CrMnCoSi (F-43m) was studied in r2SCAN (remark: doubtful), where its Poisson's ratio from the Hill-averaged bulk and shear moduli equals 0.403, its v_L (polycrystal) equals 6.038 km s⁻¹, its isotropic aggregate V_S equals 2.433 km s⁻¹ and its elastic Debye temperature θ_D equals 354.9 K. Within PBEsol, monoclinic CrAl₂Y₆N₃ (C2/m, No. 12) (remark: not the ground state) is found to have a Poisson's ratio from the Hill-averaged bulk and shear moduli of 0.253, a v_L (polycrystal) of 5.501 km s⁻¹, an isotropic aggregate V_S of 3.163 km s⁻¹ and an elastic Debye temperature θ_D of 389.1 K.